First-principles data

When a shorted capacitor of polar (Pca21) HfO2 (001) between Rh(111) electrodes (8 cation planes thick, fcc Rh strained to fit the film, abrupt single-domain model, polarization counted from cubic fluorite) is calculated with RPBE on r2SCAN+rVV10 geometries (remark: the same calculation in r2SCAN+rVV10 missed its lab check; the electrode is strained by up to 5.8%; includes any change in the interface's bonding), the Φn(P away from electrode) − Φn(P toward electrode) is -0.38 eV.